Crystal	System	Method	Remark	Mean size of the quadrupole coupling C_Q of ⁷¹Ga (over all) [MHz]	Mean size of the quadrupole coupling C_Q of ⁷¹Ga (over the 23 bonded to 4 O) [MHz]
amorphous InGaZnO4 of low density (4.75 g/cm³)	24 Ga atoms, defect-free, quenched sample 8	r2SCAN with semicore states	such values missed their lab check; a learned potential made the glass	19.1	18.8